{"formula": "Y6CN2", "sg": "C2/m", "xc": "r2SCAN+rVV10", "E_exfol [meV/Å²]": 129.8, "energy per atom required to isolate a layer from the bulk [meV per atom]": 471, "monolayer density of states at the Fermi level [per eV per atom]": 0.63, "single-layer work function Φ [eV]": 3.82, "M_tot (monolayer) [μB per formula unit]": 2.32}